DFT results

When CuMo6Se6 (C2/m) is calculated with r2SCAN+rVV10, the ρλ along the worst axis is 178 ×10⁻¹⁶ Ω m².